Computed values

WMoPt2Al4 (space group Pmmm) by r2SCAN+SOC => formation energy from the elements -0.39 eV atom⁻¹
AlGa₃C₂O₂ (space group Fmm2, no. 42) by MS2 (remark: doubtful: it includes the strain energy of another functional's geometry) => formation energy from the elements -0.72 eV atom⁻¹
Ba₃La (space group Cmmm, no. 65) by LDA => formation energy from the elements 0.13 eV atom⁻¹
TiCuAl₂ (space group P4/mmm, no. 123) by SCAN (remark: doubtful: it includes the strain energy of another functional's geometry) => formation energy from the elements -0.45 eV atom⁻¹